## PdHfHg in P4/nmm
SevenNet-l3i5 (machine-learned potential) results
B$_{0}$: 77 GPa

## ZnBaGeSi$_{2}$ in I$\bar{4}$m2
PBEsol results
B$_{0}$: 66 GPa

## Ca$_{4}$AsSe$_{2}$Cl in I4/mmm
PBEsol results
B$_{0}$: 46 GPa

## Nb$_{2}$Ta$_{3}$ in R$\bar{3}$m
PET-OMat-S (machine-learned potential) results
B$_{0}$: 178 GPa

## Zn$_{5}$Mg$_{2}$Se$_{7}$ in R3m
PBEsol results
B$_{0}$: 59 GPa

## WGa2 in R-3m
PBEsol results
B$_{0}$: 149 GPa

## K$_{4}$SeS$_{5}$ in Cm
PBEsol results
B$_{0}$: 19 GPa

## NiPtSi in P4$_{2}$/mmc
HSE06 results
B$_{0}$: 205 GPa

## Ga$_{2}$Zn$_{2}$MgSr in P$\bar{3}$m1
PBEsol results
B$_{0}$: 54 GPa

## Sc$_{2}$SiTe in R3m
PET-MAD-S 1.6 (machine-learned potential) results
B$_{0}$: 62 GPa

## LaPtNiSi in R3m
PET-OMat-S (machine-learned potential) results
B$_{0}$: 106 GPa

## ZnMgSe$_{2}$ in I$\bar{4}$2d
PET-OMAD-S (machine-learned potential) results
B$_{0}$: 53 GPa